Simulation summary

formula & method & remark & log₁₀ of the upper-bound high-pressure-limit rate coefficient in s⁻¹ at 200 °C & log₁₀ of the upper-bound high-pressure-limit rate coefficient in s⁻¹ at 300 °C & log₁₀ of the upper-bound high-pressure-limit rate coefficient in s⁻¹ at 400 °C \\
\hline
gas-phase reaction Si(CH2SiMe3)(OMe)3 → Si(OMe)3 + CH2SiMe3 & a collision-limit estimate on ωB97M-V//PBE0-D3(BJ) & not checked against measurements & -25.7 & -17.6 & -11.9 \\